DFT results

Formula	Space group	System	Theory	Remark	Result
gas-phase dissociative electron attachment e⁻ + nacnac → CH3NC(CH3)CHC(CH3)N⁻ + CH3	-	parent molecule: the neutral radical of the N,N'-dimethyl-2,4-pentanediiminato ligand	PBE0-D3(BJ)//ωB97X-D3(BJ)	not checked against measurements	thermochemical threshold at 0 K 1.19 eV
one Ta atom on free-standing monolayer 1T-ZrS2 with two S vacancies, one in each face and as close as they can be	-	-	HSE06+rVV10 on r²SCAN+rVV10 geometries	the same calculation in r2SCAN+rVV10 missed its lab check; includes a lasting relaxation of the sheet; the empty opening is metastable; a lower state that displaces an atom of the sheet isn't counted	binding energy at the most stable site, relative to the free atom (positive = bound) 6.19 eV; ΔE at the most stable site, relative to an adatom on the defect-free sheet -0.52 eV
Pt2Al3	No. 164	single Pt self-diffusion hop by the vacancy mechanism, jump vector (0.33, 0.67, 0.67) in fractional coordinates, jump length 4.23 Å	LAK + a wind-force scattering model	the same calculation in r2SCAN missed its lab check; its sign is often wrong in transition metals; the jump passes through an intermediate minimum	K (= Z*w·ρ, j ∥ jump direction, negative along the electron flow) -341 uOhm cm
perovskite-type CaTiO3 in which scandium replaces 1 of the titanium atoms and fluorine replaces 1 of the oxygen atoms in 8 formula units	-	most favorable arrangement found, cell and ions relaxed, space group P1, referred to pseudo-cubic axes a ≤ b ≤ c	PBEsol	not checked against measurements; functionals disagree on how polar it is; includes local shifts around the defects	polar displacement parallel to a averaged over titanium sites 0.023 Å; average polar displacement of Ti along b 0.029 Å; mean Ti polar displacement along the c axis 0.032 Å
zinc-blende GaSb	F-43m	interstitial B	r²SCAN+rVV10	-	r_min(B–Ga), charge state q = -1 2.01 Å
bare cubic TaN(100), distorted	-	C atom (in CF2; bonded to 2 F, and to Ta of the surface) of reacted CF4 (split into CF2 (on Ta) and 2 × F (on Ta)), coverage 0.65 per nm²	r²SCAN+rVV10	the thin slab distorts; the surface is metastable, as it has a lower form; other products may be lower	smallest bond length d(C–F) 1.32 Å; C-F bond length (max) 1.33 Å; adsorbate–surface C–Ta bond length 2.09 Å; z coordinate relative to the highest non-hydrogen atom of the slab without adsorbate 1.6 Å
reaction Pt(acac)* + H* → Pt* + Hacac* on Pt(111)	-	Hacac: acetylacetone (enol), acac: acetylacetonate	harmonic transition-state theory on r²SCAN+rVV10//rev-vdW-DF2	the same calculation in rev-vdW-DF2 missed its lab check on barriers; the saddle is only one stage's, and another may be higher; DFT didn't follow the whole path	log10 of the forward rate constant in s⁻¹ at 200 °C, per site at unit coverages 5.0; log10 of the forward rate constant in s⁻¹ at 300 °C, per site at unit coverages 6.1; log10 of the forward rate constant in s⁻¹ at 400 °C, per site at unit coverages 6.8; common logarithm of the rate constant of the back reaction in s⁻¹ per site, at 300 °C and unit coverages 10.2
gas-phase dissociative electron attachment e⁻ + Nb(O)Me3 → NbMe3 + O⁻	-	-	B2GP-PLYP-D3(BJ)//ωB97X-D3(BJ)	not checked against measurements	thermochemical threshold at 0 K 6.92 eV
near-interface regular Si-Si bond in Si4O5N2 on Si(001)	-	0.1 Å into the amorphous Si4O5N2 from interface 2, total charge 0, reaction: Si-Si + H2 → Si-H + H-Si	RPBE	one path at one site in one model; not checked against measurements	energy of the reaction-path starting point relative to the neutral site and H2 at infinite separation 0.56 eV; final-state energy relative to the isolated neutral site and gas-phase H2 1.64 eV
CCCHCO/Cu(111) adsorption system	-	-	optB88-vdW//rev-vdW-DF2	the same calculation in rev-vdW-DF2 missed its lab check	formation energy relative to CH4(g), H2O(g) and H2(g) 7.55 eV
AlCl3 adsorption on fluorinated β-Ga2O3(010) (2.9 F_t and 8.7 F_br per nm²)	-	adsorbed without dissociation, 0.73/nm²	RPBE-D3//r²SCAN+rVV10	not checked against measurements; counts from the monomer, though the vapour can be largely dimers; the surface is metastable, as it has a lower form	adsorbate binding energy Eb (more negative = stronger binding) -1.82 eV
H-covered Si(001)-2×1	-	reaction GeCl2(g) + H* → GeHCl2* (insertion in a surface bond) at a surface Ge atom next to Ge, 2.36 nm² cell	HSE06-D3(BJ)//r²SCAN+rVV10	not checked against measurements	E(pre-reaction complex) − E(surface) − E(gas-phase reactant) -0.77 eV; E_rxn of the product vs. separated reactants -1.29 eV